Calculated properties

At the r2SCAN+rVV10 level, EuOI [No. 129] shows a resistivity times mean free path along worst axis of 153 ×10⁻¹⁶ Ω m² and a spin polarisation of current of 99 %.
According to r2SCAN meta-GGA, NiRh$_2$Ir [No. 47] has a resistivity times mean free path along worst axis of 8.55 ×10⁻¹⁶ Ω m².
At the r2SCAN meta-GGA level, NbNiAs [No. 62] shows a resistivity times mean free path along worst axis of 51.8 ×10⁻¹⁶ Ω m².
According to r2SCAN meta-GGA, Cu$_3$Au$_2$Zn$_3$ [No. 47] has a resistivity times mean free path along worst axis of 8.39 ×10⁻¹⁶ Ω m².
At the r2SCAN meta-GGA level, Zr4Sn [Imma] shows a resistivity times mean free path along worst axis of 43.9 ×10⁻¹⁶ Ω m².
According to r2SCAN meta-GGA, Pd$_6$Ag$_5$Au [No. 65] has a resistivity times mean free path along worst axis of 14.4 ×10⁻¹⁶ Ω m².
According to r2SCAN meta-GGA, Ca$_8$Pd$_3$Pt$_2$ [No. 65] has a resistivity times mean free path along worst axis of 41.5 ×10⁻¹⁶ Ω m².
At the r2SCAN meta-GGA level, Ba$_2$RhIrN$_2$ [No. 47] shows a resistivity times mean free path along worst axis of 133 ×10⁻¹⁶ Ω m².
According to r2SCAN meta-GGA, Ba$_2$RhIr [No. 38] has a resistivity times mean free path along worst axis of 42.9 ×10⁻¹⁶ Ω m².
According to r2SCAN meta-GGA, Mg$_5$Rh$_2$Ir [No. 139] has a resistivity times mean free path along worst axis of 19.2 ×10⁻¹⁶ Ω m².
According to r2SCAN meta-GGA, HfZrBiP [No. 187] has a resistivity times mean free path along worst axis of 51.5 ×10⁻¹⁶ Ω m².
According to r2SCAN meta-GGA, Ca8Mg2Rh [C2/m] has a resistivity times mean free path along worst axis of 26.7 ×10⁻¹⁶ Ω m².
According to r2SCAN meta-GGA, AgGa8Al2 [P4/mmm] has a resistivity times mean free path along worst axis of 12.1 ×10⁻¹⁶ Ω m².
At the r2SCAN meta-GGA level, Y$_2$Pd$_5$Ge$_3$ [No. 36] shows a resistivity times mean free path along worst axis of 103 ×10⁻¹⁶ Ω m².
At the r2SCAN meta-GGA level, Hf$_3$Zn$_{11}$ [No. 71] shows a resistivity times mean free path along worst axis of 19.2 ×10⁻¹⁶ Ω m².
At the r2SCAN meta-GGA level, V$_3$S$_5$ [No. 2] shows a resistivity times mean free path along worst axis of 152 ×10⁻¹⁶ Ω m² and a spin polarisation of current of 100 %.
At the r2SCAN meta-GGA level, Mg$_4$Cu$_3$Ag [No. 123] shows a resistivity times mean free path along worst axis of 9.72 ×10⁻¹⁶ Ω m².
According to r2SCAN meta-GGA, Y$_2$RuGa$_8$ [No. 123] has a resistivity times mean free path along worst axis of 26.3 ×10⁻¹⁶ Ω m².
According to r2SCAN meta-GGA, Sr$_2$MgIn$_2$ [No. 12] has a resistivity times mean free path along worst axis of 28.2 ×10⁻¹⁶ Ω m².
At the r2SCAN meta-GGA level, HfTiC [No. 156] shows a resistivity times mean free path along worst axis of 27.2 ×10⁻¹⁶ Ω m².
According to r2SCAN meta-GGA, La$_2$Pd$_3$Ga [No. 69] has a resistivity times mean free path along worst axis of 24.6 ×10⁻¹⁶ Ω m².
At the r2SCAN meta-GGA level, Mg3In4Sn [C2/m] shows a resistivity times mean free path along worst axis of 12.8 ×10⁻¹⁶ Ω m².
At the r2SCAN meta-GGA level, Hf$_6$IrAl$_2$ [No. 189] shows a resistivity times mean free path along worst axis of 28.0 ×10⁻¹⁶ Ω m².
According to r2SCAN meta-GGA, CaAlAs [No. 63] has a resistivity times mean free path along worst axis of 468 ×10⁻¹⁶ Ω m².
According to r2SCAN meta-GGA, Fe4Ni2GeSi [P-4m2] has a resistivity times mean free path along worst axis of 10.6 ×10⁻¹⁶ Ω m² and a spin polarisation of current of 83 %.
According to r2SCAN meta-GGA, Mg$_8$NiPt$_2$ [No. 12] has a resistivity times mean free path along worst axis of 17.1 ×10⁻¹⁶ Ω m².
At the r2SCAN meta-GGA level, ScZr$_2$Co$_3$ [No. 123] shows a resistivity times mean free path along worst axis of 18.3 ×10⁻¹⁶ Ω m² and a spin polarisation of current of 52 %.
According to r2SCAN meta-GGA, La7Co2In3 [Cmmm] has a resistivity times mean free path along worst axis of 58.2 ×10⁻¹⁶ Ω m².
At the r2SCAN meta-GGA level, Ca$_6$RhGa$_2$ [No. 189] shows a resistivity times mean free path along worst axis of 52.2 ×10⁻¹⁶ Ω m².
At the r2SCAN meta-GGA level, Ti$_2$TaCu [No. 123] shows a resistivity times mean free path along worst axis of 15.4 ×10⁻¹⁶ Ω m².
According to r2SCAN meta-GGA, CaLa$_4$Al$_2$ [No. 166] has a resistivity times mean free path along worst axis of 29.4 ×10⁻¹⁶ Ω m².
According to r2SCAN meta-GGA, YHfAu4 [P4/mmm] has a resistivity times mean free path along worst axis of 64.9 ×10⁻¹⁶ Ω m².